Relaxed structures from a DFT study of GaMe3 adsorbed on a free monolayer of MoSe2

They can include metastable forms and reference structures, such as a clean host or a free molecule. Learned potentials proposed many of the starting structures, and made any amorphous part.

A slab (C3GaH9Mo16Se32), relaxed in r2SCAN+rVV10 with the first atom held:
61
Lattice="13.2216 0 0 -6.6108 11.4502 0 0 0 24" pbc="T T F"
Se 1.653 0.954 5
Se 4.963 0.953 4.997
Se 8.27 0.955 5.002
Se 11.572 0.953 5.015
Se 0.003 3.811 5.002
Se 3.308 3.816 4.998
Se 6.612 3.814 4.998
Se 9.919 3.812 5
Se -1.65 6.677 4.997
Se 1.655 6.676 4.997
Se 4.962 6.677 4.998
Se 8.265 6.68 4.997
Se -3.303 9.541 4.997
Se 0.004 9.54 4.998
Se 3.311 9.541 5
Se 6.61 9.542 5.002
Mo 0.007 1.909 6.666
Mo 3.31 1.907 6.652
Mo 6.614 1.907 6.656
Mo 9.915 1.91 6.666
Mo -1.65 4.769 6.654
Mo 1.655 4.769 6.656
Mo 4.961 4.769 6.655
Mo 8.265 4.771 6.652
Mo -3.303 7.632 6.654
Mo 0.003 7.632 6.654
Mo 3.307 7.63 6.652
Mo 6.613 7.633 6.656
Mo -4.955 10.494 6.654
Mo -1.65 10.495 6.654
Mo 1.655 10.494 6.654
Mo 4.96 10.489 6.666
Se 8.262 0.95 8.317
Se 1.666 0.95 8.309
Se 4.961 0.952 8.311
Se 11.572 0.953 8.322
Se 0.002 3.82 8.317
Se 3.309 3.814 8.312
Se 6.614 3.816 8.312
Se 9.916 3.826 8.308
Se -1.65 6.678 8.311
Se 1.655 6.678 8.311
Se 4.96 6.678 8.312
Se 8.266 6.678 8.311
Se -3.302 9.54 8.311
Se 0.002 9.54 8.311
Se 3.301 9.532 8.309
Se 6.618 9.538 8.317
H 0.598 2.194 11.031
H 9.381 2.285 11.033
H 4.911 9.846 11.031
H 0.902 0.471 11.335
H 10.722 3.409 11.332
H 3.267 10.445 11.333
Ga 11.574 0.958 11.419
C 0.275 1.323 11.604
C 10.298 2.442 11.604
C 4.317 10.561 11.603
H 0.461 1.549 12.66
H 10.011 2.491 12.66
H 4.42 10.287 12.659

A slab (C3GaH9Mo16Se32), relaxed in r2SCAN+rVV10 with the first atom held:
61
Lattice="13.2216 0 0 -6.6108 11.4502 0 0 0 24" pbc="T T F"
Se 1.653 0.954 5
Se 4.955 0.955 4.989
Se 8.261 0.953 4.983
Se 11.572 0.955 4.986
Se 0.001 3.813 4.989
Se 3.305 3.814 4.986
Se 6.612 3.815 4.982
Se 9.918 3.818 4.982
Se -1.65 6.677 4.983
Se 1.653 6.678 4.986
Se 4.959 6.683 4.983
Se 8.262 6.679 4.982
Se -3.306 9.543 4.986
Se 0 9.542 4.987
Se 3.307 9.542 4.987
Se 6.614 9.544 4.989
Mo 6.61 1.908 6.641
Mo 9.914 1.909 6.637
Mo -1.652 4.77 6.642
Mo 1.653 4.77 6.643
Mo 4.961 4.773 6.637
Mo 8.264 4.771 6.639
Mo -3.304 7.63 6.637
Mo 0 7.633 6.642
Mo 3.306 7.633 6.642
Mo 6.612 7.634 6.642
Mo -1.653 10.496 6.643
Mo 1.653 10.496 6.642
Mo 4.959 10.496 6.643
Mo -0.004 1.91 6.651
Mo 3.31 1.911 6.651
Mo -4.957 10.491 6.651
Se 1.653 0.954 8.307
Se 4.962 0.955 8.304
Se 8.264 0.955 8.297
Se 11.557 0.955 8.294
Se -0.002 3.82 8.305
Se 3.313 3.827 8.294
Se 6.612 3.818 8.296
Se 9.915 3.816 8.296
Se -1.653 6.678 8.297
Se 1.653 6.679 8.3
Se 4.96 6.679 8.297
Se 8.265 6.678 8.296
Se -3.3 9.531 8.294
Se 0.001 9.541 8.3
Se 3.306 9.542 8.3
Se 6.61 9.538 8.305
H 1.84 3.525 11.095
H -2.818 10.967 11.088
H 5.958 11.28 11.092
H -0.85 1.587 11.245
H 3.462 2.817 11.245
H -4.241 9.917 11.247
Ga 1.661 0.957 11.411
C -0.282 0.724 11.595
C 2.431 2.756 11.596
C -3.776 10.841 11.594
H 12.727 0.604 12.664
H 2.433 2.997 12.665
H -3.564 10.72 12.662

A slab (C3GaH9Mo16Se32), relaxed in r2SCAN+rVV10 with the first atom held:
61
Lattice="13.2216 0 0 -6.6108 11.4502 0 0 0 24" pbc="T T F"
Se 1.653 0.954 5
Se 4.952 0.957 4.99
Se 8.258 0.954 4.983
Se 11.569 0.955 4.986
Se -0.002 3.816 4.988
Se 3.302 3.816 4.988
Se 6.608 3.817 4.982
Se 9.914 3.819 4.981
Se -1.653 6.681 4.983
Se 1.65 6.68 4.987
Se 4.955 6.683 4.984
Se 8.26 6.681 4.983
Se -3.309 9.546 4.988
Se -0.004 9.544 4.987
Se 3.303 9.544 4.987
Se 6.611 9.546 4.989
Mo -0.006 1.911 6.649
Mo 6.608 1.911 6.641
Mo 9.911 1.911 6.636
Mo -1.656 4.772 6.64
Mo 1.65 4.772 6.644
Mo 4.957 4.774 6.638
Mo 8.261 4.772 6.638
Mo -3.307 7.633 6.638
Mo -0.003 7.635 6.643
Mo 3.303 7.635 6.643
Mo 6.609 7.635 6.641
Mo -1.655 10.498 6.645
Mo 1.65 10.498 6.643
Mo 4.956 10.498 6.644
Mo 3.306 1.913 6.652
Mo -4.96 10.493 6.652
Se 1.648 0.957 8.308
Se 4.961 0.957 8.304
Se 8.262 0.957 8.297
Se 11.556 0.958 8.294
Se -0.007 3.822 8.302
Se 3.309 3.827 8.297
Se 6.609 3.82 8.296
Se 9.912 3.817 8.295
Se -1.657 6.68 8.297
Se 1.65 6.681 8.301
Se 4.957 6.68 8.298
Se 8.262 6.679 8.296
Se -3.303 9.533 8.297
Se -0.002 9.543 8.301
Se 3.303 9.544 8.301
Se 6.606 9.539 8.304
H 6.002 11.093 11.036
H -2.768 11.23 11.043
H 1.459 3.551 11.075
H 12.235 1.355 11.322
H 3.151 3.053 11.287
H -4.059 10.035 11.29
Ga 1.58 0.986 11.415
C 12.897 0.534 11.598
C 2.125 2.865 11.602
C -3.686 11.014 11.593
H 12.722 0.313 12.657
H 2.058 3.111 12.668
H -3.417 10.95 12.653

A slab (C3GaH9Mo16Se32), relaxed in r2SCAN+rVV10 with the first atom held:
61
Lattice="13.2216 0 0 -6.6108 11.4502 0 0 0 24" pbc="T T F"
Se 1.653 0.954 5
Se 4.956 0.957 4.984
Se 8.265 0.955 4.981
Se 11.572 0.957 4.985
Se 0 3.813 4.984
Se 3.306 3.813 4.985
Se 6.611 3.818 4.982
Se 9.916 3.816 4.982
Se -1.654 6.681 4.981
Se 1.653 6.679 4.98
Se 4.958 6.678 4.98
Se 8.265 6.679 4.982
Se -3.309 9.543 4.986
Se 0 9.543 4.98
Se 3.306 9.542 4.98
Se 6.614 9.543 4.984
Mo -0.004 1.911 6.65
Mo 3.31 1.911 6.65
Mo 6.613 1.909 6.636
Mo 9.917 1.908 6.639
Mo -1.654 4.772 6.636
Mo 1.653 4.771 6.637
Mo 4.958 4.771 6.639
Mo 8.264 4.771 6.639
Mo -3.305 7.634 6.639
Mo 0 7.634 6.637
Mo 3.306 7.633 6.637
Mo 6.61 7.632 6.636
Mo -1.652 10.496 6.637
Mo 1.653 10.496 6.637
Mo 4.958 10.495 6.637
Mo -4.958 10.491 6.65
Se 1.653 0.955 8.306
Se 4.968 0.952 8.294
Se 8.264 0.954 8.295
Se 11.564 0.95 8.299
Se -0.003 3.827 8.293
Se 3.305 3.824 8.299
Se 6.611 3.816 8.296
Se 9.917 3.817 8.296
Se -1.652 6.679 8.294
Se 1.653 6.68 8.294
Se 4.958 6.679 8.294
Se 8.263 6.679 8.296
Se -3.299 9.539 8.299
Se 0.001 9.542 8.294
Se 3.305 9.541 8.294
Se 6.603 9.534 8.294
H -0.609 2.155 10.973
H 3.815 2.32 10.977
H -4.864 9.857 10.976
H 4.226 0.637 11.364
Ga 1.65 0.961 11.405
H 0.641 3.353 11.36
H 6.693 10.342 11.357
C 3.544 1.457 11.589
C 0.273 2.352 11.586
C -5.478 10.522 11.586
H 3.704 1.747 12.633
H -0.06 2.347 12.63
H -5.311 10.238 12.631
